Within r2SCAN+rVV10, one Xe atom in GeSe2 with an amorphous structure (most stable site in a single supercell, center 3.24 Å from the nearest unperturbed host atom, shortest guest–host distance d(Xe–Se) = 3.78 Å, static) (remark: a learned potential made the glass) is found to have a harmonic vibrational frequency of the guest's highest mode with the glass atoms frozen of 60 1/cm, a 2nd highest harmonic normal-mode frequency of the gas species with the glass network fixed of 40 1/cm and a 3rd highest harmonic normal-mode frequency of the gas species with the glass network fixed of 30 1/cm. Within r2SCAN+rVV10, one CH4 molecule in GeS2 with an amorphous structure (most stable site in a single supercell, center 3.13 Å from the nearest unperturbed host atom, shortest guest–host distance d(H–S) = 2.91 Å, static) (remark: a learned potential made the glass) is found to have a 7th highest harmonic frequency of the guest (host atoms fixed) of 1310 1/cm, a 8th highest harmonic frequency of the guest (host atoms fixed) of 1300 1/cm, a 9th highest harmonic frequency of the guest (host atoms fixed) of 1290 1/cm, a 10th highest harmonic frequency of the guest (host atoms fixed) of 260 1/cm, a 11th highest harmonic frequency of the guest (host atoms fixed) of 180 1/cm and a 12th highest harmonic frequency of the guest (host atoms fixed) of 150 1/cm. One NH3 molecule in amorphous SiOₓ with x = 1.5 (modelled as Si44O66) (at one cell's bottleneck, in a ring of 8 Si and 7 O atoms, centred 1.72 Å from the nearest atom of the undisturbed glass, closest contact H to O 1.90 Å, at the transition state) was studied in r2SCAN+rVV10 (remark: the glass is a bond-switching model; for the intact gas, which may also react with the glass), where its 7th highest harmonic frequency of the guest (host atoms fixed) equals 870 1/cm, its 8th highest harmonic frequency of the guest (host atoms fixed) equals 700 1/cm, its 9th highest harmonic frequency of the guest (host atoms fixed) equals 410 1/cm, its 10th highest harmonic frequency of the guest (host atoms fixed) equals 360 1/cm and its 11th highest harmonic frequency of the guest (host atoms fixed) equals 160 1/cm. Within r2SCAN+rVV10, one H2O molecule in Hf2Si2O5N2 with an amorphous structure (at one cell's bottleneck, in a ring of 2 Hf, 4 Si, 1 N and 5 O atoms, centred 1.72 Å from the nearest atom of the undisturbed glass, closest contact H to O 1.38 Å, at the transition state) (remark: a learned potential made the glass; for the intact gas, which may also react with the glass) is found to have a 7th highest harmonic frequency of the guest (host atoms fixed) of 530 1/cm and a 8th highest harmonic frequency of the guest (host atoms fixed) of 370 1/cm. Within r2SCAN+rVV10, one NH3 molecule in BSG oxide with a 4:15 B-to-Si atomic ratio (simulation cell Si30B8O72) (most stable site in a single supercell, center 2.09 Å from the nearest unperturbed host atom, shortest guest–host distance d(N–B) = 1.65 Å, static) (remark: the glass is a bond-switching model) is found to have a 7th highest harmonic frequency of the guest (host atoms fixed) of 880 1/cm, a 8th highest harmonic frequency of the guest (host atoms fixed) of 840 1/cm, a 9th highest harmonic frequency of the guest (host atoms fixed) of 480 1/cm, a 10th highest harmonic frequency of the guest (host atoms fixed) of 290 1/cm, a 11th highest harmonic frequency of the guest (host atoms fixed) of 250 1/cm and a 12th highest harmonic frequency of the guest (host atoms fixed) of 210 1/cm. Within r2SCAN+rVV10, one Kr atom in Y2Si2O7 with an amorphous structure (at one cell's bottleneck, in a ring of 4 Y, 3 Si and 7 O atoms, centred 0.24 Å from the nearest atom of the undisturbed glass, closest contact Kr to O 2.57 Å, at the transition state) (remark: a learned potential made the glass; bonds of the glass change; a lower path may be missing) is found to have a harmonic vibrational frequency of the guest's highest mode with the glass atoms frozen of 210 1/cm and a 2nd highest harmonic normal-mode frequency of the gas species with the glass network fixed of 120 1/cm.